Computed values

Formula	Symmetry	Case	Theory	Atomic volume [Å³/atom]
PtPdTe2Se2	P2	2 + 2 superlattice	PBEsol	22.0